Simulation summary

1. polar orthorhombic ZrO2 (space group Pca2_1) with 6.25% of the cations replaced by Y and 3.12% of the anions replaced by H, stress-free, one quasi-random Zr30Y2O62H2 cell: r2SCAN+rVV10 effective coordination number of H 3.0, mean bond length of H 2.160 Å